Calculated properties

Task: estimate the r2SCAN result for TiNb₅C₂As₂ in Amm2.
Answer: volume 14.6 Å³/atom

Task: estimate the PET-OMat-S (machine-learned potential) result for In₂AlGaNAs₃ in Aem2.
Answer: volume 22.6 Å³/atom

Q: What does HSE06 give for Ta₂Mn₃Ni in R3̄m?
A: The volume is 12.7 Å³/atom.

Q: What does MACE-MPA-0 (machine-learned potential) give for NiSO in P4/nmm?
A: The volume is 14.4 Å³/atom.

Q: What does HSE06 give for Ga₁₃CN in R3m?
A: The volume is 19.4 Å³/atom.

Q: What does r2SCAN give for Ag₂Al₆AsP₃Te₄ in Fmm2?
A: The volume is 25.5 Å³/atom.

Task: estimate the PBEsol result for Nb₂AgAuIn₂ in Amm2.
Answer: volume 18.4 Å³/atom

Q: What does r2SCAN give for Cd₂SSe in R3m?
A: The volume is 27.1 Å³/atom.

Q: What does PET-MAD-S 1.6 (machine-learned potential) give for Sc₃InCr₂O₁₂ in Amm2?
A: The volume is 11.7 Å³/atom.

Task: estimate the PET-OMat-S (machine-learned potential) result for V₂NbTa₂C₅ in I4/mmm.
Answer: volume 10.5 Å³/atom

Q: What does PBEsol give for BaGa2Si2 in Cmcm?
A: The volume is 22.3 Å³/atom.

Task: estimate the HSE06+D3 result for Sb4As2TeS3 in Cm.
Answer: volume 25.7 Å³/atom